First-principles data

Compound & Symmetry & Case & Functional & Remark & Result & lab value \\
\hline
CuZnAl4 & I422 & - & PET-OMAD-S (machine-learned potential) & - & lowest zone-center optical phonon frequency (negative if imaginary) 113.8 cm^-1 & - \\
In$_{3}$AlGa$_{2}$P$_{6}$ & P31m & - & r2SCAN meta-GGA & - & unit-cell parameter a 6.936 Å; lattice parameter c 6.621 Å & - \\
Cd$_{2}$HgSTe$_{2}$(010) surface & Imm2 & 6.7 Å film & DFT-LDA & - & electron affinity 4.46 eV & - \\
TaV & Cmmm & - & DFT (PBE) & - & mean density of states in a window of roughly ±0.2 eV centred on E$_{F}$ 1.722 states/eV per atom; mean Fermi velocity ⟨v$_{F}$⟩ 3.905 10⁵ m/s & - \\
InCuGa2O4 & P-6m2 & Hg substituting for Ga, 1 in 8 & r2SCAN meta-GGA & doubtful & total spin magnetic moment of the cell 0.914 Bohr magnetons & - \\
Bi$_{2}$InSbS$_{6}$ & Cm & - & PBE+D3(BJ) & doubtful: the cell and its end members may not have kept one structure & ΔH$_{mix}$ relative to BiSbS$_{3}$ (Cm) and BiInS$_{3}$ (Cm) -11.71 meV atom⁻¹ & - \\
WMo & Cmmm & - & DFT (PBE) & - & mean density of states in a window of roughly ±0.2 eV centred on E$_{F}$ 0.571 states/eV per atom & - \\
alpha-titanium(III) oxide(0001) surface & - & 9.3 Å film & WC & - & E$_{surf}$ 1.97 J/m2 & - \\
LiHgP & R3m & neutral missing P atom, under +3% of biaxial strain in the (111) plane, 24-atom cell, from the pure elements & PET-OMat-S+D3(BJ) (machine-learned potential) & - & energy of formation 1.17 eV & - \\
GeSb$_{2}$Se$_{4}$ & R3m & two-dimensional structure, 1 layer & DFT-LDA & doubtful & electron affinity 5.04 eV & - \\
WMoSi$_{4}$(100) surface & Cmmm & 9.1 Å film & DFT (PBEsol) & - & workfunction 4.39 eV & - \\
TiNb$_{2}$N$_{3}$ & Cmcm & Hf substitutional on Nb (site 1 of 2), 12.5% Hf & vdW-DF & - & mean density of states in a window of roughly ±0.4 eV centred on E$_{F}$ 0.400 states/eV per atom & - \\
NiAsSe & P213 & neutral Ni vacancy, 24-atom cell, from the pure elements & DFT (PBE) & - & energy of formation 1.67 eV & - \\
SnGeSeTe & R3m & neutral Sn-on-Ge antisite, 28-atom cell & DFT (PBEsol) & - & mean radial displacement of the defect's first coordination shell (positive outward) 0.090 Å; greatest distance moved by any host atom 0.108 Å & - \\
Ge$_{3}$Si$_{5}$ & R3m & As substitutional on Si (site 1 of 5), 1 in 20 & DFT (PBEsol) & doubtful & lattice parameter c 38.18 Å & - \\
KNaMg$_{2}$As$_{2}$ & P4mm & - & DFT (PBEsol) & - & unit-cell parameter a 4.458 Å; lattice parameter c 7.474 Å & - \\
BiSbSeTe2 & R3m & sheet, 2 layers & PBE0@PBE & - & calculated bandgap 1.17 eV & - \\
L10 NiPd & - & - & LDA (VWN) & - & mean density of states in a window of roughly ±0.4 eV centred on E$_{F}$ 1.552 states/eV per atom; electron spin polarization in an energy window around E$_{F}$ -51.80 %; maximum site-projected spin moment 0.756 Bohr magnetons & - \\
W$_{2}$SSe$_{3}$ & Pmn2$_{1}$ & two-dimensional structure, 3 layers & DFT (PBE) & doubtful & VBM depth below vacuum 5.29 eV & - \\
Ga2AlP2As & Imm2 & neutral Ga vacancy (next to 4 P), 30-atom cell & DFT-LDA & - & calculated max. energy gap near E$_{F}$ 1.300 eV; calculated electronic gap between occupied and empty levels 0.000 eV & - \\
AsBrSn2 & Pmn2_1, no. 31 & two-dimensional (2D) nanosheet, 2-layer-thick film & rev-vdW-DF2 & - & energy of cleavage 0.29 J/m2 & - \\
GeSi$_{3}$ & P3m1 & P substitutional on Si (site 5 of 9), 1 in 27 & r2SCAN meta-GGA & - & energy of substitution 0.54 eV & - \\
2H β-gallium selenide & - & two-dimensional structure, 1 layer & LDA+SOC & - & electron affinity 4.11 eV & GaSe (phase not stated): electron affinity 3.35 eV \\
Ta2NbC3 & C2/m & (100) surface, 13.3 Å film & DFT (PBE) & doubtful: it includes the strain energy of another functional's geometry & E$_{surf}$ 1.54 J/m2 & - \\
phenacite-type germanium nitride(0001) surface & - & 4.6 Å film & HSE06 hybrid DFT & - & calculated min. direct gap 1.474 eV & - \\
yttrium oxide(0001) surface & R$\bar{3}$c & 10.1 Å film & DFT (PBEsol) & - & VBM depth below vacuum 3.60 eV & - \\
WMoN$_{2}$ & Pmm2 & neutral missing Mo atom (site 1 of 2), 32-atom cell, from the pure elements & DFT (PBEsol) & - & energy of formation -0.50 eV & - \\
Mo$_{2}$S$_{3}$Se & - & two-dimensional structure & r²SCAN+SOC & - & VBM depth below vacuum 5.90 eV & - \\
tetragonal cesium perrhenate(001) surface & I4$_{1}$/amd & 11.0 Å film & DFT-LDA & - & VBM depth below vacuum 7.68 eV & - \\
B20 nickel monosilicide(001) surface & - & 6.7 Å film & r2SCAN meta-GGA & - & workfunction 4.65 eV & NiSi (Pnma): work function 4.84 eV \\
GdYN$_{2}$ & P4/mmm & - & DFT (PBEsol) & - & formation energy from the elements -1.82 eV atom⁻¹ & - \\
TiSnS$_{3}$Se & P3m1 & neutral S self-interstitial, 24-atom cell, from the pure elements & DFT-LDA & doubtful: it includes the strain energy of another functional's geometry & energy of formation 1.12 eV & - \\